O8RbTi5 (Pm) | r2SCAN | bulk modulus B_0: 109 GPa
C6LiNa5O12 (P1) | r2SCAN+rVV10 | bulk modulus B_0: 42 GPa
BiAsSe3 (P21/c) | r2SCAN+D4 | bulk modulus B_0: 21 GPa
Cl4K2Se (I4/mmm) | r2SCAN+rVV10 | bulk modulus B_0: 16 GPa
In7O12Sc (C2/c) | r2SCAN | bulk modulus B_0: 171 GPa
CoO6Sr2W (P21/c) | r2SCAN+U | bulk modulus B_0: 149 GPa
Ag2CdSe4Sn (Pc) | r2SCAN+rVV10 | bulk modulus B_0: 51 GPa
Y4GaN3 (P63/mmc) | r2SCAN | bulk modulus B_0: 123 GPa
NiPt3W2 (Pmmm) | r2SCAN | bulk modulus B_0: 305 GPa
O13P4Sr3 (P-1) | r2SCAN | bulk modulus B_0: 62 GPa
BiRh2Te3 (Pc) | r2SCAN | bulk modulus B_0: 101 GPa
BSe (R3m) | r2SCAN+D4 | bulk modulus B_0: 50 GPa
LiTaW3S8 (P63/mmc) | r2SCAN | bulk modulus B_0: 54 GPa
chalcopyrite AlCuSe2 (I-42d) | r2SCAN+rVV10 | bulk modulus B_0: 75 GPa [lab value: bulk modulus = 84 GPa (chalcopyrite)]
BiO5Tc (P-1) | r2SCAN | bulk modulus B_0: 20 GPa
Ac3AlO6 (Cmc21) | r2SCAN | bulk modulus B_0: 112 GPa